DFT results

At the EAM (force field) level, the Pt₂AuAg₈(100) surface in C2/m (7.0 Å slab) shows a surface energy per unit area of 2.0 J/m^2.
According to N12, Ba2Pt2Ga3Sn in P1 has a density of states within about 0.4 eV of the Fermi energy of 0.519 states/eV per atom.
At the r²SCAN level, Bi at the S position (Bi_S) in stannite Ag₂CdSnS₄ (1 out of 16) (remark: doubtful) shows a total magnetic moment per cell of 0.333 μ_B and a maximum local spin moment of 0.102 μ_B.
According to HSE, Ca at the Sr position (Ca_Sr) in SrNiSn₃ in I4mm (1 out of 5) has a density of states within about 0.4 eV of the Fermi energy of 0.283 states/eV per atom.
At the DFT-LDA level, In at the Al position (In_Al) (site 1 of 3) in TiRu₆Al₅ in C2/m (1 out of 15) shows a density of states within about 0.4 eV of the Fermi energy of 0.764 states/eV per atom.
According to r2SCAN+D4, the ordered AlP₀.₅As₀.₅(112̄0) surface in R3̄m (9.0 Å slab) has a WF of 4.7 eV.
At the r²SCAN level, P at the N position (P_N) (site 4 of 6) in ScGa₂Al₃N₆ in P3m1 (1 out of 18) shows an a-axis length of 3.234 angstrom, a unit-cell edge length c of 15.65 angstrom, an average distance from the impurity site to the 4 nearest atoms of 2.246 angstrom and a volume change per atom of 3.915 %.
At the r²SCAN level, a neutral B interstitial (Bᵢ) in YCuSi in Pmmm (pure-element reservoirs, 24-atom supercell) (remark: doubtful: it includes the strain energy of another functional's geometry) shows an E_form of 1.3 eV.
According to PBE0, As at the S position (As_S) in Hg₃STe₂ in I4̄m2 (1 out of 5) has a maximum local spin moment of 0.224 μ_B.
According to HISS, the Fr₂HgF₂Cl₂(100) surface in I4/mmm (9.9 Å slab) has a conduction band minimum below the vacuum level of 2.3 eV.
According to BEEF-vdW, Ni at the Rh position (Ni_Rh) (site 2 of 2) in NbRh in Pmma (1 out of 12) (remark: doubtful: the average over energy may be far from the value at the Fermi level itself, and can even change the other way) has a density of states within about 0.4 eV of the Fermi energy of 0.911 states/eV per atom.
At the GGA-PBEsol level, Rh₃Co₅ in P2/m shows a total magnetic moment per atom of 1.2 μ_B/atom.
At the r2SCAN+rVV10 level, Ge at the Al position (Ge_Al) in Al₂SiTe in I4̄2d (1 out of 16) (remark: doubtful) shows a total magnetic moment per cell of 0.333 μ_B and a maximum local spin moment of 0.066 μ_B.
At the r²SCAN level, a neutral vacant O site (Va_O) (3-fold site) in PdAgO₃ in Cmmm (30 atoms/cell) shows a mean radial displacement of the defect's first coordination shell (positive outward) of -0.135 angstrom and a maximum host-atom displacement of 0.258 angstrom.
According to r²SCAN, Se substituting for Cl in AcSCl in F-43m (1 in 16) has a calculated largest eigenvalue gap in the neighborhood of the Fermi level of 3.445 eV and a calculated gap between the highest occupied and lowest unoccupied levels of 0.000 eV.
According to MACE-MPA-0 (machine-learned potential), CaPbSn₂Te₄ in Imma has a volume of 34 Å³/atom.
At the PET-OMat-S+D3(BJ) (machine-learned potential) level, Au substituting for Ag in Ag2ZnSnS4 in I-42m (1 in 8) shows a ΔE_sub of 0.5 eV.
According to HSE03, the BaSrIn(110) surface in F4̄3m (11.5 Å slab) has a density of states within about 0.2 eV of the Fermi energy of 1.418 states/eV per atom.
At the GGA-PBEsol level, MgIn₂ in Cm shows a volume of 24 Å³/atom.
At the PET-OMat-S (machine-learned potential) level, Hf5Fe4Pd in P4/mmm shows a VRH shear modulus G of 63.11 GPa, a VRH-averaged elastic modulus E of 167.0 GPa, an elastic constant C11 of 265.6 GPa, an elastic constant C12 of 85.13 GPa, an elastic constant C13 of 116.8 GPa and an elastic constant C33 of 249.9 GPa.
According to GGA-PBEsol, YSc₂ZrSb₂ in I4mm has a density of states within about 0.4 eV of the Fermi energy of 1.043 states/eV per atom.
According to r²SCAN, a neutral vacant H site (Va_H) in SrH₄O₂I₂ in C2/m (pure-element reservoirs, 27-atom supercell) has an E_form of 2.7 eV.
At the HSE level, the ordered Mg₀.₂Cd₀.₈O(001) surface in I4/m (4.6 Å slab) shows a calculated minimum direct energy gap of 2.314 eV.
At the AM05 level, the La₆GaSn₂(101̄0) surface in P6̄2m (14.1 Å slab) shows a calculated E_gap of 0.0 eV.